Within PBEsol+DMFT, a (101) surface slab of CaCoSb2 (roughly 8 angstroms thick, using the ordered phase's crystallographic axes, outermost antimony atoms replaced by phosphorus) is found to have a calculated band gap of 0.0 eV.

The (100) surface of CaAu2GaAl (I-4m2) (4.1 Å film) was studied in HSE06 hybrid DFT, where its calculated band gap equals 0.0 eV.

Within HISS+SOC, Sc3InGa4O12 (C2/m) is found to have a calculated band gap of 5.4 eV.

the orthorhombic S3Sr(010) surface (Aea2) (4.0 Å thick film) was studied in HSE06 hybrid DFT, where its calculated band gap equals 2.6 eV.